Computed values

Ti2Pd3(110) slab (Cmcm, no. 63), film thickness 4.4 Å by SevenNet-0 (machine-learned potential) => γ_surf 1.31 J/m²
LaAu3As2 (P-1, no. 2), point defect Ba_La, sublattice concentration 1/4 by HSE06 => electronic density of states near the Fermi level (within about 0.4 eV) 0.185 states/eV per atom
ordered Cs0.5Rb0.5BrF6 (R-3m, no. 166) by HSE06 => mass per unit volume 3.418 g/cm³, average nearest-neighbour interatomic distance 2.021 Å, unit-cell parameter a 8.007 Å, unit-cell edge length c 15.91 Å, average distance between Cs and its 12 nearest neighbours 3.238 Å, average distance between Rb and its 12 nearest neighbours 3.140 Å
CdZnS2 (I-42d), (110) surface, 4.0 Å film by vdW-DF-cx (remark: doubtful: it includes the strain energy of another functional's geometry) => γ_surf 0.58 J/m²
Ca2AuZn3 (Cm) by PBEsol => V/N 20.3 Å³/atom
LaAuZn2(001) slab (Cmcm, no. 63), film thickness 13.5 Å by r2SCAN => γ_surf 1.09 J/m²
Hf3Ta2NbN6 (P3m1), C substituting for N (site 4 of 6), 1 in 24 by WC => electronic density of states near the Fermi level (within about 0.4 eV) 0.292 states/eV per atom
Hf3Zr4N7 (R3, no. 146), point defect V_Zr[0] (site 2 of 2), calculated in a cell of 28 atoms by PBEsol => electronic density of states near the Fermi level (within about 0.4 eV) 0.246 states/eV per atom